Calculated properties

HSE06 on r2SCAN geometries run on amorphous mixed oxide of indium, gallium and zinc in the atomic proportions 1:2:1, O atom (bonded to 3 Ga and 1 Zn; to 2 Ga and 1 Zn without the defect; 3.84 Å from the defect) at interstitial H (charge +1; as a hydroxyl; nearest metals Ga at 2.5 Å, Ga at 2.5 Å, Zn at 2.9 Å, In at 3.0 Å and In at 4.0 Å) (remark: such values missed their lab check; a learned potential made the glass; includes a lasting rearrangement of the glass) finished: ¹⁷O C_Q = 5.63 MHz
LAK on r2SCAN geometries run on amorphous In-Ga oxide (In:Ga = 2:1), O atom (bonded to 3 In and 1 Ga; 3.38 Å from the defect) at interstitial H (charge -1; as a hydroxyl; nearest metals In at 2.1 Å, In at 2.4 Å, In at 2.4 Å, In at 2.7 Å and In at 2.8 Å) (remark: such values missed their lab check; a learned potential made the glass; the structure isn't a minimum in HSE06; it may ionize in a larger cell; metals trap two of the electrons, and in HSE06 such forms are almost never as stable as charge +1) finished: ¹⁷O C_Q = 2.59 MHz
r2SCAN run on amorphous Ga-Zn mixed oxide with a molar Ga-to-Zn ratio of 2:1, O atom (bonded to 3 Ga; 2.55 Å from the defect) at an O vacancy (charge 0; the missing O was bonded to 2 Ga and 1 Zn; nearest metals Ga at 1.6 Å, Zn at 1.8 Å, Ga at 2.3 Å, Ga at 2.5 Å and Zn at 3.4 Å) (remark: such values missed their lab check; a learned potential made the glass) finished: ¹⁷O C_Q = 5.70 MHz, ηQ = 0.19
HSE06 on r2SCAN geometries run on amorphous Ga-Zn oxide (Ga:Zn = 1:2), O atom (bonded to 2 Ga and 2 Zn at 1.88 to 2.08 Å), defect-free, quenched sample 6 (remark: such values missed their lab check; a learned potential made the glass) finished: ¹⁷O C_Q = -2.37 MHz
r2SCAN run on amorphous Ga-Zn mixed oxide with a molar Ga-to-Zn ratio of 1:5, O atom (bonded to 1 Ga and 2 Zn; 3.94 Å from the defect) at an O vacancy holding one H (charge -1; as H on metal; the missing O was bonded to 4 Zn; nearest metals Zn at 1.6 Å, Zn at 1.8 Å, Zn at 1.8 Å, Zn at 2.5 Å and Zn at 3.4 Å) (remark: such values missed their lab check; a learned potential made the glass; metals trap two of the electrons, and in HSE06 such forms are almost never as stable as charge +1) finished: ¹⁷O C_Q = -4.74 MHz, ηQ = 0.77
r2SCAN run on amorphous mixed oxide of indium, gallium and zinc in the atomic proportions 5:1:3, O atom (bonded to 3 In; 3.26 Å from the defect) at interstitial H (charge -1; as H on metal; nearest metals In at 1.8 Å, In at 1.9 Å, Zn at 2.7 Å, Zn at 3.4 Å and In at 3.4 Å) (remark: such values missed their lab check; a learned potential made the glass; usually not the lowest form at this charge; includes a lasting rearrangement of the glass) finished: ¹⁷O C_Q = 5.04 MHz, ηQ = 0.27
HSE06 on r2SCAN geometries run on amorphous In-Ga mixed oxide with a molar In-to-Ga ratio of 1:1, O atom (bonded to 3 In and 1 Ga; to 1 In and 2 Ga without the defect; 3.60 Å from the defect) at interstitial H (charge -1; as a hydroxyl; nearest metals Ga at 2.5 Å, In at 2.5 Å, In at 2.7 Å, In at 2.7 Å and In at 2.8 Å) (remark: such values missed their lab check; a learned potential made the glass; it may ionize in a larger cell; metals trap two of the electrons, and in HSE06 such forms are almost never as stable as charge +1; includes a lasting rearrangement of the glass) finished: ¹⁷O C_Q = -2.94 MHz
r2SCAN run on amorphous In-Zn mixed oxide with a molar In-to-Zn ratio of 2:1, O atom (bonded to 3 In and 1 Zn at 2.06 to 2.18 Å), defect-free, melt-quenched sample 5 (remark: such values missed their lab check; a learned potential made the glass) finished: ¹⁷O C_Q = -2.83 MHz, ηQ = 0.24